First-principles data

[r2SCAN with a full core hole] reduced-density amorphous InGaZnO4 (ρ = 5.53 g cm⁻³), O atom (of a hydroxyl; neighbours In at 2.06 Å (which has 5 O), In at 2.10 Å (6 O); H at 0.988 Å; 0.99 Å from the defect) at interstitial H (charge +1; as a hydroxyl; nearest metals In at 2.6 Å, In at 2.6 Å, Ga at 2.8 Å, Zn at 3.1 Å and In at 3.1 Å), broadening width 1 eV, energies corrected to reproduce the experimental peak in ZnO (remark: such values missed their lab check; a learned potential made the glass; includes a lasting rearrangement of the glass): oxygen K-edge XAS onset (0.25 Mb cross-section threshold) = 533.02 eV, O K-edge XAS centroid (528–548 eV) = 539.47 eV, O K-edge XANES peak energy (peak 1 of 4) = 537.4 eV, photon energy of O K-edge absorption peak 2 of 4 = 539.3 eV, oxygen K-edge NEXAFS peak position (3rd peak out of 4) = 543.7 eV, position of the 4th of 4 absorption peaks at the O K edge = 546.9 eV
[r2SCAN with a full core hole] non-crystalline In-Zn oxide of metal composition In:Zn = 1:2, O atom (neighbours Zn at 1.98 Å (which has 5 O), Zn at 1.98 Å (4 O), In at 2.14 Å (5 O), In at 2.17 Å (5 O)), defect-free melt-quenched model 3, after rearrangement to a lower-energy configuration, 1 eV broadening, energies calibrated against the measured peak of ZnO (remark: such values missed their lab check; a learned potential made the glass): oxygen K-edge XAS onset (0.25 Mb cross-section threshold) = 531.85 eV, O K-edge XAS centroid (528–548 eV) = 538.74 eV, O K-edge XANES peak energy (peak 1 of 3) = 533.6 eV, photon energy of O K-edge absorption peak 2 of 3 = 539.5 eV, oxygen K-edge NEXAFS peak position (3rd peak out of 3) = 543.0 eV
[r2SCAN with a full core hole] a-InGaZnO (In:Ga:Zn = 1:3:2), mean spectrum of 64 random O atoms, non-defective, convolved with a 1 eV broadening function, energies calibrated using the peak observed for ZnO (remark: such values missed their lab check; a learned potential made the glass): oxygen K-edge XAS onset (0.25 Mb cross-section threshold) = 532.33 eV, O K-edge XAS centroid (528–548 eV) = 538.68 eV, X-ray energy at which the O K-edge absorption has its only peak = 534.7 eV
[r2SCAN with half a core hole] amorphous In-Ga-Zn oxide (In:Ga:Zn = 2:3:1), O atom (neighbours Ga at 1.83 Å (which has 4 O), In at 2.07 Å (6 O), In at 2.19 Å (5 O)), defect-free, quenched sample 6, 1 eV broadening, energy scale calibrated to ZnO's measured peak (remark: such values missed their lab check; a learned potential made the glass): oxygen K-edge XAS onset (0.25 Mb cross-section threshold) = 531.68 eV, O K-edge XAS centroid (528–548 eV) = 538.86 eV, O K-edge XANES peak energy (peak 1 of 4) = 534.1 eV, photon energy of O K-edge absorption peak 2 of 4 = 538.4 eV, oxygen K-edge NEXAFS peak position (3rd peak out of 4) = 541.2 eV, position of the 4th of 4 absorption peaks at the O K edge = 544.2 eV
[r2SCAN with half a core hole] non-crystalline Ga-Zn oxide of metal composition Ga:Zn = 1:2, mean spectrum of 8 random O atoms, non-defective cell, melt-quench realization 2, spectrum broadened by 1 eV, photon energies calibrated using the experimental ZnO peak (remark: such values missed their lab check; a learned potential made the glass): oxygen K-edge XAS onset (0.25 Mb cross-section threshold) = 532.31 eV, O K-edge XAS centroid (528–548 eV) = 538.95 eV, X-ray energy at which the O K-edge absorption has its only peak = 536.8 eV
[r2SCAN with a full core hole] a-InGaZnO (In:Ga:Zn = 2:2:1), O atom (neighbours In at 2.04 Å (which has 5 O), In at 2.09 Å (5 O), Zn at 2.31 Å (6 O), In at 2.37 Å (6 O)), non-defective cell, melt-quench realization 6, spectrum broadened by 1 eV, photon energies calibrated using the experimental ZnO peak (remark: such values missed their lab check; a learned potential made the glass): oxygen K-edge XAS onset (0.25 Mb cross-section threshold) = 531.06 eV, O K-edge XAS centroid (528–548 eV) = 538.32 eV, O K-edge XANES peak energy (peak 1 of 4) = 532.1 eV, photon energy of O K-edge absorption peak 2 of 4 = 533.8 eV, oxygen K-edge NEXAFS peak position (3rd peak out of 4) = 538.1 eV, position of the 4th of 4 absorption peaks at the O K edge = 543.2 eV
[r2SCAN with a full core hole] amorphous Ga-Zn oxide (Ga:Zn = 1:1), random O atom, defect-free (remark: such values missed their lab check; a learned potential made the glass): mean O K-edge absorption onset over the 5 sites bonded to 3 Ga (cross-section threshold 0.25 Mb, 1 eV broadening, calibrated to the measured ZnO peak) = 532.77 eV, ⟨E_onset⟩ of O K-edge XAS over the 12 sites bound to 1 Ga and 2 Zn (σ = 0.25 Mb, 1 eV smearing, energy scale set by the measured ZnO peak) = 532.21 eV, ⟨E_onset⟩ of O K-edge XAS over the 12 sites bound to 1 Ga and 3 Zn (σ = 0.25 Mb, 1 eV smearing, energy scale set by the measured ZnO peak) = 532.45 eV, centre of gravity of the oxygen K-edge absorption spectrum over 528–548 eV, with 1 eV broadening and calibration to the measured peak of ZnO, averaged across 64 sites = 538.70 eV, min E_centroid across 64 sites for O K-edge XAS (528–548 eV, 1 eV broadening, calibrated on the measured ZnO peak) = 538.20 eV, highest O K-edge XAS centroid among 64 sites (528–548 eV window, 1 eV broadening, aligned to the experimental peak of ZnO) = 539.29 eV